Calculated properties

Within r2SCAN, Be2Co (I4/mmm, #139) is found to have a cell volume per atom of 8.3 A^3/atom.

HgSiSb2 (I-42d, #122) was studied in r²SCAN+rVV10, where its mass density equals 6.56 g/cc, its energy relative to competing phases equals 128 meV per atom and its cohesive energy per atom equals 2.66 eV/atom.

Bi2ErO4I (P4/mmm, #123) was studied in HSE06 (remark: 4f levels left out), where its calculated smallest direct gap equals 2.86 eV.

LiSn4Se5 (I4/m) was studied in r²SCAN+rVV10, where its mass density equals 5.82 g/cc, its energy relative to competing phases equals 30 meV per atom, its cohesive energy per atom equals 3.49 eV/atom and its total DOS at the Fermi energy equals 0.32 per eV per atom.

Within r²SCAN+rVV10, Y2BaO4 (Pnma, #62) is found to have a total magnetic moment per atom of 0.00 μB per atom.

Cu3BiS4 (Pmn21, #31) was studied in the Boltzmann equation for a metal (on r²SCAN's electron-phonon coupling, with PBEsol's spin-orbit correction), where its conduction-electron mean free path at 300 K calculated with r2SCAN plus any correction for spin-orbit interaction equals 1.3 nm, its phonon-limited electrical resistivity at 300 K equals 226.31 micro-ohm cm, its r2SCAN square-wire resistivity ρ (w = 8 nm, T = 300 K, any SOC correction included) equals 184.0 micro-ohm cm, its Drude relaxation time at 300 K (r2SCAN, with any spin-orbit correction) equals 5.0 fs, its ρ_max/ρ_min over directions (r2SCAN, SOC-corrected where applicable) equals 1.85 and its minimum over directions of the phonon-limited resistivity ρ at 300 K (r2SCAN, with SOC correction if any) equals 161.04 micro-ohm cm.

InO (I4/mmm, #139) was studied in r2SCAN, where its mass density equals 5.96 g/cc, its energy relative to competing phases equals -4 meV per atom and its cohesive energy per atom equals 4.15 eV/atom.

Ti5SrO11 (P21/c, #14) was studied in r²SCANh, where its formation energy from the elements equals -3.39 eV/atom.

Within r2SCAN, the Hg2La5(310) surface (C2/c, #15) is found to have a surface energy of 0.82 J/m2.

Within optB86b-vdW, Bi2As2Se3 (R-3m, #166) is found to have a cell volume per atom of 26.5 A^3/atom.

Within Boltzmann equation in the hybrid HSE06, CuHgSI (Pna21) (temperature: 300) is found to have a mean relative phonon linewidth at 300 K (BTE, HSE06) of 11.83 %.

Hf6PtC4 (C2/m) was studied in r2SCAN, where its mass density equals 13.15 g/cc, its energy relative to competing phases equals 319 meV per atom, its cohesive energy per atom equals 7.50 eV/atom and its total DOS at the Fermi energy equals 0.36 per eV per atom.

Within PBEsol, HfSc2N2 (R-3m, #166) is found to have a calculated VBM–CBM gap of 0.00 eV.

The (100) surface of Hf3SiO8 (C2) was studied in r2SCAN, where its surface energy equals 1.52 J/m2.

RuAlSrO5 (C2/c, #15) was studied in r2SCAN, where its modulus of rigidity equals 51 GPa and its elastic modulus equals 135 GPa.

Cu2YGe2 (I4/mmm, #139) was studied in r²SCAN+rVV10, where its cell volume per atom equals 16.5 A^3/atom.